First-principles data

With r2SCAN, we obtain for Ta12RhAuSb2 (Pmm2, no. 25) a theoretical band gap of 0.0 eV.
Calculations on Ta2W3Sn (Cmmm, no. 65) with r2SCAN yield a formation energy of 0.2 eV/atom.
With HISS, we obtain for Li10SiP2Se12 (P42mc, no. 105) (+0.5% uniaxial strain along [100]) a theoretical smallest direct gap of 2.989 eV.
With MVS, we obtain for Pb3CdTe4 (P-43m, no. 215) a theoretical smallest direct gap of 1.405 eV.
Calculations on Sr2ScTaO6 (P4/mmm, no. 123) (+1% uniaxial strain along [001]) with r2SCAN yield a lattice constant a of 4.038 Å, a lattice constant c of 8.256 Å, a density of 6.132 g/cm³, a mean distance to the nearest neighbour of 2.139 Å, a shortest distance from Ta to its first shell of neighbours of 1.953 Å and a longest distance from Ta to its first shell of neighbours of 2.019 Å.
Calculations on HfPdNiGa (F-43m, no. 216) with MACE-MPA-0 (machine-learned potential) yield a lowest optical phonon at the zone centre (negative if imaginary) of 97.31 cm⁻¹.
Calculations on MoIr3Al2 (P4/mmm, no. 123) with r2SCAN yield a lattice constant a of 2.887 Å, a lattice constant c of 9.991 Å, a density of 14.48 g/cm³ and a mean distance to the nearest neighbour of 2.604 Å.
With HSE06, we obtain for Ca3Hf2S7 (I4/mmm, no. 139) a volume of 24 Å³/atom.
Calculations on MgZnMo2O8 (P2) (+1.5% shear strain between [010] and [001]) with r2SCAN yield an energy relative to the unstrained cell of 0.375 meV/atom and a shear stress of 0.756 GPa.
Calculations on In2AsSb (P4/nmm) (started as Pmmn) with PBEsol yield a formation energy of 0.0 eV/atom.
Calculations on AuS2TaO7 (Cmcm, no. 63) with r2SCAN+D3(BJ) yield an onset of strong absorption (10 per μm) of 3.948 eV, a reflectance at 589 nm of 14.21 %, a refractive index at 589 nm of 2.210, an extinction coefficient at 589 nm of 0.017, a refractive index at 193 nm of 1.744 and an extinction coefficient at 193 nm of 1.291.
Calculations on CClN (Pmmn, no. 59) (at 1.5 GPa) with PET-OMat-S+D3(BJ) (machine-learned potential) yield a lowest optical phonon at the zone centre (negative if imaginary) of 79.08 cm⁻¹.
Calculations on CaLaCu2Pb2 (P-3m1, no. 164) with PBEsol yield a formation energy of -0.4 eV/atom.
Calculations on V5Mn6Si (Cmmm, no. 65) with BEEF-vdW (remark: doubtful) yield a net magnetic moment of 0.1 μB/atom.
Calculations on CoPt6Sn (P4/mmm) (+2% biaxial strain in the (001) plane) with PBEsol yield a lattice constant a of 3.996 Å, a lattice constant c of 7.668 Å, a density of 18.29 g/cm³, a mean distance to the nearest neighbour of 2.733 Å, a shortest distance from Co to its first shell of neighbours of 2.703 Å and a longest distance from Co to its first shell of neighbours of 2.825 Å.
Calculations on HfTiCr4 (Pmma, no. 51) with PET-OMat-S (machine-learned potential) yield a volume of 14 Å³/atom.
With r2SCAN, we obtain for cubic antiperovskite Ba3SnO (+3% biaxial strain in the (001) plane, other dimensions held) an energy relative to the unstrained cell of 15.68 meV/atom and a mean in-plane stress, positive in tension of 2.431 GPa.
Calculations on S2As2O9 (P21/c, no. 14) with r2SCAN+D3(BJ) yield a lowest optical phonon at the zone centre (negative if imaginary) of 24.94 cm⁻¹.
Calculations on Pb2MgCdSn2Se6 (C2, no. 5) (-1% biaxial strain in the (010) plane) with r2SCAN yield a theoretical band gap of 0.3 eV.
Calculations on Cu3Ag (P63/mmc, no. 194) with EAM (force field) (remark: without LO-TO splitting) yield a highest zone-center phonon frequency of 227 cm-1.
With HISS, we obtain for C10F8 (P21/c) (+1.6% uniaxial strain along [010]) a theoretical band gap of 4.3 eV.
Calculations on In6N5As (P31m, no. 157) with r2SCAN yield a volume of 17 Å³/atom.
With r2SCAN, we obtain for V2WO8 (P1) (Cm order with 20% unlike pairs) a lattice constant a of 3.686 Å, a lattice constant b of 4.039 Å, a lattice constant c of 9.708 Å, a density of 4.841 g/cm³ and a mean distance to the nearest neighbour of 1.739 Å.
With r2SCAN+D3(BJ), we obtain for C2H5F6N2Sb (P21/c) a theoretical band gap of 6.0 eV.